{"compound": "VPd2Cu(110) slab", "space_group": "P4/mmm", "system": "film 3.8 angstroms in thickness", "method": "HSE06", "theoretical band gap [eV]": 0.00}
{"compound": "YCoSb2", "space_group": "P4/nmm", "method": "MACE-MPA-0 (machine-learned potential)", "lowest optical phonon at the zone centre (negative if imaginary) [cm⁻¹]": 54.43}
{"compound": "Mg2La8In", "space_group": "C2/m", "method": "r2SCAN+SOC", "volume [Å³/atom]": 34.4}
{"compound": "Cu3In(0001) slab", "space_group": "P63/mmc", "system": "film 10.7 angstroms in thickness", "method": "r2SCAN+D3(BJ)", "work function [eV]": 4.67}
{"compound": "Fe2RuB3", "space_group": "R32", "method": "rVV10", "density of states within about 0.4 eV of the Fermi level [states/eV per atom]": 0.480, "energy of mixing from RuB and FeB in the P-6m2 structure [meV/atom]": 38.56}
{"compound": "Mo4Ni3", "space_group": "Cmmm", "system": "Cr substituting for Mo (15-fold site), 1 in 16", "method": "PBEsol", "spin polarisation near the Fermi level [%]": -0.21, "net spin moment of the cell [μB]": 1.919, "largest spin moment on one atom [μB]": 1.737}
{"compound": "GeSi5", "space_group": "P63mc", "system": "neutral antisite Ge on the Si sublattice (GeSi) (site 2 of 5), supercell of 48 atoms", "method": "LDA", "theoretical widest gap near the Fermi level [eV]": 0.268, "theoretical gap between filled and empty levels [eV]": 0.268}
{"compound": "HgGa4Sb4Te", "space_group": "R3m", "system": "As at the Sb position (AsSb) (site 3 of 4), sublattice concentration 1/16", "method": "r2SCAN", "substitution energy [eV]": -0.17}
{"compound": "In2Ga5Sb7", "space_group": "I-4m2", "system": "Hg at the Ga position (HgGa) (site 2 of 3), sublattice concentration 1/10", "method": "SCAN+rVV10", "remark": "doubtful: it includes the strain energy of another functional's geometry", "substitution energy [eV]": 0.64}
{"compound": "MoRu4Al3", "space_group": "P4/mmm", "system": "neutral Al vacancy (VAl) (site 2 of 3), supercell of 32 atoms", "method": "PBEsol+DMFT", "largest lasting moment of a d shell in the paramagnet [μB]": 0.088, "largest instantaneous moment of a d shell [μB]": 1.713}
{"compound": "Y2NBi", "system": "(100) thin film, slab thickness of about 11 Å, indexed in the ordered cell, Y atoms nearest the surface replaced with La", "method": "HSE06", "work function [eV]": 2.91}
{"compound": "Al5AsSb4", "space_group": "I-4", "system": "P substituting for Sb, 1 in 16", "method": "HSE06", "substitution energy [eV]": -0.58}
{"compound": "A-type plutonium sesquioxide", "system": "neutral interstitial H atom (H_i), O-rich case, periodic cell with 30 atoms", "method": "SevenNet-l3i5 (machine-learned potential)", "formation energy [eV]": 0.78}
{"compound": "Cd5HgS6", "space_group": "P2", "system": "N at the S position (NS) (next to 4 Cd), sublattice concentration 1/12", "method": "r2SCAN", "substitution energy [eV]": 4.07}
{"compound": "Y3RhIn2Al3", "space_group": "P-62m", "method": "PET-MAD-S 1.6 (machine-learned potential)", "elastic constant C44 [GPa]": 72.33, "Poisson's ratio (Hill average)": 0.231, "longitudinal speed of sound in a polycrystal [km/s]": 5.023, "transverse speed of sound in a polycrystal [km/s]": 2.972, "elastic Debye temperature [K]": 350.7}
{"compound": "IrNiO4", "space_group": "I41md", "method": "r2SCAN-L", "density of states within about 0.4 eV of the Fermi level [states/eV per atom]": 0.504, "spin polarisation near the Fermi level [%]": 17.10, "largest spin moment on one atom [μB]": 0.928}
{"compound": "ordered Mg0.25Cd0.25Zn0.5O(100) slab", "space_group": "I-4m2", "system": "film 11.1 angstroms in thickness", "method": "LDA", "electron affinity [eV]": 4.47}
{"compound": "MnPtSeS3", "space_group": "Pm", "method": "SCAN+rVV10", "remark": "not the ground state", "largest spin moment on one atom [μB]": 3.180, "energy of mixing from MnPtSe4 and MnPtS4 in the P2/m structure [meV/atom]": 4.534}
{"compound": "AuInSb(11-20) slab", "space_group": "P3m1", "system": "film 6.1 angstroms in thickness", "method": "LDA", "remark": "doubtful: it includes the strain energy of another functional's geometry", "surface energy [J/m2]": 0.80}
{"compound": "B3PN2", "space_group": "Cmcm", "method": "r2SCAN+rVV10", "hole mass (harmonic mean over directions) [m_e]": 0.312}
{"compound": "La2Ag3CuSn4", "space_group": "P-4m2", "system": "neutral antisite Sn on the Ag sublattice (SnAg) (4-fold site), supercell of 30 atoms", "method": "r2SCAN", "density of states within about 0.4 eV of the Fermi level [states/eV per atom]": 0.319}
{"compound": "In3N2P", "space_group": "Cc", "system": "neutral P interstitial, 36-atom cell, from the pure elements", "method": "MACE-MPA-0 (machine-learned potential)", "formation energy [eV]": 2.14}
{"compound": "titanium monosulfide", "space_group": "I41md", "method": "rev-vdW-DF2", "remark": "doubtful: it includes the strain energy of another functional's geometry", "formation energy [eV/atom]": -1.66, "measured": "TiS (P63/mmc): formation enthalpy -282.1 kJ/mol (298.15 K)"}
{"compound": "IrPt2Al4", "space_group": "C2/m", "method": "HSEsol", "volume [Å³/atom]": 14.8}